First-principles data

Task: estimate the r²SCAN+rVV10 result for a short-circuited metal-insulator-metal stack (metal: Rh(111), insulator: wurtzite Ga0.67Sc0.33N(0001)) (8 cation monolayers (ML), ordered zigzag-chain arrangement of the rarer cation, fcc Rh lattice-matched to the film by strain, ideal abrupt interfaces, one domain, at the tail-of-P interface) (remark: not checked against measurements).
Answer: surface density of contacts between the film's Ga and the electrode's Rh 14.1 per nm², minimum distance between Ga in the film and Rh in the electrode 2.75 Å and avg. contact length, film Ga to electrode Rh 2.96 Å